YThN₂ (101̄4) surface (#166) by r2SCAN => work function 1.95 eV